DFT results

According to GAM, PtNiAl2 (Fm-3m) (remark: without LO-TO splitting) has an ω_max(Γ) of 330 1/cm.
According to HSE06, Li2AlIrO4 (P2/m) has a formation energy of -1.98 eV/atom.
According to r2SCAN, CaCuF6 (R-3) has a net magnetization of 0.12 Bohr magnetons per atom.
According to MACE-MPA-0 (machine-learned potential), InAl2GaBAs5 (Cm) (+2% biaxial strain in the (001) plane) (remark: without LO-TO splitting) has an ω_max(Γ) of 430 1/cm.
At the PBEsol+SOC level, CoRu₃Ni₄ (P4/mmm) (fixed CoPt₃Ni₄ cell) shows a net magnetization of 0.31 Bohr magnetons per atom.
According to HSE06, Ru₃Zn (P4/mmm) (fixed Co₃Zn cell) has a theoretical Eg of 0.00 eV.
At the TM level, SrMgPtSi2 (F222) shows a V/N of 18.9 Å³/atom.
According to PBEsol, Mg2AuIn (Cmmm) has a density of states within about 0.2 eV of the Fermi energy of 0.287 states/eV per atom, a Fermi-surface average of vF of 10.56 10⁵ m/s, a direction-averaged ωp of 8.210 eV and a directionally averaged resistivity–mean free path product of 9.425 10⁻¹⁶ Ω m².
According to r2SCAN, Fr₂Ag₃Cl₅ (C2/m) (fixed Fr₂Na₃Cl₅ cell) has a lowest Γ-point phonon frequency excluding acoustic modes (imaginary reported as negative) of -46.79 1/cm.
According to r2SCAN+rVV10, MnAu₂Ga (Fm-3m) has a V/N of 16.2 Å³/atom.
According to r2SCAN, Cu₂HgGeTe₂SSe (Cm) (under uniaxial strain of +2.4% in the [001] direction) (remark: without LO-TO splitting) has an ω_max(Γ) of 304 1/cm.
At the QSGW level, LaPtBiO₆ (P312) shows a theoretical minimum direct band gap of 3.937 eV.
At the HSE06 level, IrB₃ (P-6m2) shows a density of states within about 0.2 eV of the Fermi energy of 0.284 states/eV per atom and a Fermi-surface average of vF of 7.343 10⁵ m/s.
According to MACE-MPA-0 (machine-learned potential), Ni₅Al (Cmmm) (under uniaxial strain of -4.5% in the [001] direction) has a V/N of 11.1 Å³/atom.
According to LDA, Ba₂ZnO₃ (Immm) (remark: doubtful: it includes the strain energy of another functional's geometry) has a formation energy of -2.42 eV/atom.
At the PBEsol level, FeB-type TiSi (Pnma) (-0.8% biaxial strain in the (100) plane) shows a theoretical Eg of 0.00 eV. When unstrained TiSi (Pnma) is measured, the band gap is 0 eV (metallic, no gap).
At the WC level, BaAg₃Ge (I4mm) shows a V/N of 23.3 Å³/atom.
At the PBEsol level, KLiCdO₂ (P3m1) shows a V/N of 14.3 Å³/atom.
At the PBEsol level, GaAl₅N₅P (R3) shows a V/N of 12.0 Å³/atom.
At the r2SCAN+rVV10 level, KSnBrI₂ (P2₁/m) shows a formation energy of -1.33 eV/atom.
At the PET-OMAD-S (machine-learned potential) level, ordered Sn₀.₅Ge₀.₅O₂ (I-4m2) shows a V/N of 12.1 Å³/atom.
At the r2SCAN+D3(BJ)-ATM level, Li₂ZnSnTe₄ (I-42m) shows a formation energy of -0.65 eV/atom.
According to AM05, Mg4RhAg (P4/mmm) has a formation energy of -0.25 eV/atom.
According to HSE06+D3, CS₂ (Cmce) (external pressure of 3 GPa) has a theoretical minimum direct band gap of 3.408 eV.